Computed values

Sc6AuSb2 in P-62m
functional: DFT (r2SCAN)
worst-axis ρ_0λ: 57.8 ×10⁻¹⁶ Ω m²
spin polarization P of the electric current: 49 %

Mg3Ir2Ga in Fd-3m, Mössbauer hyperfine parameters of 193Ir
functional: DFT (r2SCAN)
Ir Mössbauer isomer shift with respect to iridium metal: 0.11 mm/s

MnSnGeO5 in C2/c
functional: r2SCAN+U
absolute local spin moment on Mn including SOC: 4.17 μB

KCe2AgSe4 in Cmcm
functional: r2SCAN+rVV10
formation energy: -1.73 eV/atom